Simulation summary

* Ca<sub>2</sub>AgNi<sub>2</sub>(AsO<sub>4</sub>)<sub>3</sub> (space group C2/c, #15): r2SCAN+U E<sub>form</sub> -1.85 eV/atom
* molybdenum selenide (MoSe<sub>2</sub>) (space group P-6m2, #187): r2SCAN+rVV10 E<sub>form</sub> -0.73 eV/atom; vs expt.: MoSe2 (P63/mmc): formation enthalpy = -234.4 kJ/mol (298 K, fluorine combustion calorimetry)
* CrV3N4 (space group P-6m2): r²SCAN E<sub>form</sub> -1.15 eV/atom
* calcium rhenium beryllium boride (Ca<sub>2</sub>Re<sub>8</sub>BeB<sub>7</sub>) (space group P1, #1): PBEsol E<sub>form</sub> -0.25 eV/atom
* potassium mercury zinc fluoride (KHgZnF<sub>6</sub>) (space group F-43m, #216): r²SCAN E<sub>form</sub> -2.10 eV/atom
* ordered K<sub>1.5</sub>Na<sub>1.5</sub>Bi (space group P-3m1, #164): r2SCAN+rVV10 E<sub>form</sub> -0.52 eV/atom
* Hg<sub>2</sub>Sb<sub>2</sub>O<sub>7</sub> (space group C2/c, #15): r²SCAN E<sub>form</sub> -1.16 eV/atom
* alpha-HgI<sub>2</sub> (space group P4<sub>2</sub>/nmc, #137): r2SCAN+rVV10 E<sub>form</sub> -0.33 eV/atom; vs expt.: formation enthalpy = -105.44 kJ/mol (red)
* BeB<sub>2</sub>CN<sub>4</sub> (space group Pmn2<sub>1</sub>, #31): HSE06 E<sub>form</sub> -0.86 eV/atom
* lanthanum rhodium oxide (La<sub>3</sub>RhO<sub>7</sub>) (space group Cmcm, #63): r²SCAN E<sub>form</sub> -2.82 eV/atom
* K5Au(CN)4 (space group R3m): r2SCAN+rVV10 E<sub>form</sub> -0.34 eV/atom
* yttrium ruthenium silicide (YRuSi<sub>3</sub>) (space group Cmmm, #65): r²SCAN E<sub>form</sub> -0.62 eV/atom
* ThNb3O6 (space group P6322): r²SCAN E<sub>form</sub> -2.87 eV/atom
* copper hafnium telluride (Cu<sub>2</sub>HfTe<sub>3</sub>) (space group C2/m, #12): HSE06 E<sub>form</sub> -0.56 eV/atom
* BaMgF4 (space group Cmc21): r²SCAN E<sub>form</sub> -4.02 eV/atom
* CaGeAs<sub>2</sub> (space group I-42d, #122): r²SCAN E<sub>form</sub> -0.60 eV/atom
* TlNi<sub>3</sub>ScHf<sub>3</sub>Te<sub>8</sub> (space group Cm, #8): r²SCAN E<sub>form</sub> -0.84 eV/atom
* strontium gallium oxide (Sr<sub>2</sub>Ga<sub>2</sub>O<sub>5</sub>) (space group Pbca, #61): r2SCANh E<sub>form</sub> -2.61 eV/atom
* mercury tungsten oxide (Hg<sub>3</sub>WO<sub>4</sub>) (space group C2/c, #15): r2SCAN+U E<sub>form</sub> -1.25 eV/atom
* rhenium beryllium boride (Re<sub>2</sub>BeB<sub>2</sub>) (space group P4/mbm, #127): r²SCAN E<sub>form</sub> -0.38 eV/atom
* Ba<sub>3</sub>Dy<sub>2</sub>Ag<sub>2</sub>O<sub>5</sub>Te<sub>2</sub> (space group Cmc2<sub>1</sub>, #36): r2SCAN+rVV10 E<sub>form</sub> -2.59 eV/atom
* lead lanthanum oxide (Pb<sub>4</sub>La<sub>2</sub>O<sub>7</sub>) (space group P-1, #2): HSE06 E<sub>form</sub> -2.04 eV/atom
* Hf<sub>2</sub>MoC<sub>2</sub>N (space group P6<sub>3</sub>/mmc, #194): r²SCAN E<sub>form</sub> -1.01 eV/atom
* Mg<sub>6</sub>Be<sub>24</sub>Se<sub>25</sub>S<sub>5</sub> (space group Pm, #6): r2SCAN+rVV10 E<sub>form</sub> -1.07 eV/atom